DFT results

We ran ωB97X-D3(BJ) on gaseous Cr(CO)4(NMe3) (name: tetracarbonyl(trimethylamine)chromium) and found that its shortest center-to-ligand Cr-C distance is 1.827 Å, its longest Cr–C distance from the central atom to a ligand is 1.897 Å, its Cr–N distance is 2.167 Å, its smallest C–Cr–C valence angle is 86 degrees, its widest angle at chromium between two Cr–C bonds is 170 degrees and its minimum C-Cr-N angle is 95 degrees.